Computed values

r²SCAN predicts that Ir1 K4 O4 [C2/m, #12] (absolute temperature 300 K) has a median mean free path of heat-carrying phonons of 9.1 nm, a median heat-carrier speed of 2.1 km s⁻¹ and a median phonon lifetime (heat-carrying modes) of 4.0 ps.
r²SCAN predicts that GdVO4 [P4/nbm] (at 600 K) has a median mean free path of heat-carrying phonons of 9.3 nm, a median heat-carrier speed of 2.9 km s⁻¹ and a median phonon lifetime (heat-carrying modes) of 2.8 ps.
r2SCAN+U predicts that Co1 O3 Sn1 [R-3, #148] (absolute temperature 300 K) has a median mean free path of heat-carrying phonons of 86 nm, a median heat-carrier speed of 3.3 km s⁻¹ and a median phonon lifetime (heat-carrying modes) of 19 ps.
r2SCAN+U predicts that Ca1 F4 V1 [C2/c, #15] (absolute temperature 300 K) has a median mean free path of heat-carrying phonons of 8.9 nm, a median heat-carrier speed of 3.1 km s⁻¹ and a median phonon lifetime (heat-carrying modes) of 2.9 ps.
r2SCAN+U gives Ba4FeTi2O10 [Cmce] (at 600 K) a median mean free path of heat-carrying phonons of 5.1 nm, a median heat-carrier speed of 2.5 km s⁻¹ and a median phonon lifetime (heat-carrying modes) of 2.3 ps.
r2SCAN+rVV10 predicts that RhOF [Pmmn] (at 600 K) has a median mean free path of heat-carrying phonons of 36 nm, a median heat-carrier speed of 3.6 km s⁻¹ and a median phonon lifetime (heat-carrying modes) of 8.2 ps.
r²SCAN gives Ca5Al2P6 [Pbam] (at 600 K) a median mean free path of heat-carrying phonons of 14 nm, a median heat-carrier speed of 3.8 km s⁻¹ and a median phonon lifetime (heat-carrying modes) of 3.1 ps.
r²SCAN gives Cu2 Na1 O2 [Pnma, #62] (absolute temperature 300 K) a median mean free path of heat-carrying phonons of 28 nm, a median heat-carrier speed of 2.2 km s⁻¹ and a median phonon lifetime (heat-carrying modes) of 12 ps.
r²SCAN predicts that Dy2 O1 S2 [P21/c, #14] (absolute temperature 300 K) has a median mean free path of heat-carrying phonons of 45 nm, a median heat-carrier speed of 2.3 km s⁻¹ and a median phonon lifetime (heat-carrying modes) of 17 ps.
r²SCAN predicts that Al1 O4 Ta1 [I41md, #109] (absolute temperature 300 K) has a median mean free path of heat-carrying phonons of 38 nm, a median heat-carrier speed of 3.0 km s⁻¹ and a median phonon lifetime (heat-carrying modes) of 11 ps.
r2SCAN+U gives LiFeCr4O8 [F-43m] (at 300 K) a median mean free path of heat-carrying phonons of 230 nm, a median heat-carrier speed of 4.0 km s⁻¹ and a median phonon lifetime (heat-carrying modes) of 44 ps.
r2SCAN+U gives perovskite YTiO3 [Pnma] (at 600 K) a median mean free path of heat-carrying phonons of 12 nm, a median heat-carrier speed of 3.4 km s⁻¹ and a median phonon lifetime (heat-carrying modes) of 3.4 ps.
r²SCAN gives Ge2 O7 Sr3 [I4/mmm, #139] (absolute temperature 600 K) a median mean free path of heat-carrying phonons of 13 nm, a median heat-carrier speed of 3.6 km s⁻¹ and a median phonon lifetime (heat-carrying modes) of 3.7 ps.
r2SCAN+rVV10 gives Ba1 Gd2 S4 [Pnma, #62] (absolute temperature 600 K) a median mean free path of heat-carrying phonons of 18 nm, a median heat-carrier speed of 2.2 km s⁻¹ and a median phonon lifetime (heat-carrying modes) of 7.6 ps.
r2SCAN+U gives B3 La1 Ni1 O7 [Cmme, #67] (absolute temperature 300 K) a median mean free path of heat-carrying phonons of 43 nm, a median heat-carrier speed of 3.8 km s⁻¹ and a median phonon lifetime (heat-carrying modes) of 12 ps.
r²SCAN predicts that Cd1 Ge1 N2 [I-42d, #122] (absolute temperature 300 K) has a median mean free path of heat-carrying phonons of 370 nm, a median heat-carrier speed of 3.3 km s⁻¹ and a median phonon lifetime (heat-carrying modes) of 91 ps.
r2SCAN+rVV10 predicts that Ag1 In5 Se8 [P-42m, #111] (absolute temperature 300 K) has a median mean free path of heat-carrying phonons of 22 nm, a median heat-carrier speed of 1.4 km s⁻¹ and a median phonon lifetime (heat-carrying modes) of 15 ps.
r²SCAN predicts that Ge1 O5 Sr1 Zr1 [C2/c, #15] (absolute temperature 300 K) has a median mean free path of heat-carrying phonons of 3.6 nm, a median heat-carrier speed of 2.7 km s⁻¹ and a median phonon lifetime (heat-carrying modes) of 1.5 ps.
r²SCAN predicts that Co1 Fe1 [Fd-3m, #227] (absolute temperature 600 K) has a median mean free path of heat-carrying phonons of 18 nm, a median heat-carrier speed of 3.0 km s⁻¹ and a median phonon lifetime (heat-carrying modes) of 6.0 ps.
r²SCAN predicts that Cu1 Se2 Y1 [C2/m, #12] (absolute temperature 300 K) has a median mean free path of heat-carrying phonons of 46 nm, a median heat-carrier speed of 2.1 km s⁻¹ and a median phonon lifetime (heat-carrying modes) of 16 ps.
r²SCAN predicts that Ag1 Hf1 S4 Y1 [Imma, #74] (absolute temperature 600 K) has a median mean free path of heat-carrying phonons of 20 nm, a median heat-carrier speed of 2.0 km s⁻¹ and a median phonon lifetime (heat-carrying modes) of 8.4 ps.
r2SCAN+U gives TbMnO3 [Pnma] (at 600 K) a median mean free path of heat-carrying phonons of 15 nm, a median heat-carrier speed of 2.8 km s⁻¹ and a median phonon lifetime (heat-carrying modes) of 4.2 ps.
r2SCAN+rVV10 gives defect chalcopyrite HgAl2Te4 (absolute temperature 600 K) a median mean free path of heat-carrying phonons of 39 nm, a median heat-carrier speed of 1.7 km s⁻¹ and a median phonon lifetime (heat-carrying modes) of 21 ps.
r2SCAN+U predicts that Mn1 O8 Sb1 Ti2 [Cmmm, #65] (absolute temperature 600 K) has a median mean free path of heat-carrying phonons of 6.0 nm, a median heat-carrier speed of 3.7 km s⁻¹ and a median phonon lifetime (heat-carrying modes) of 1.6 ps.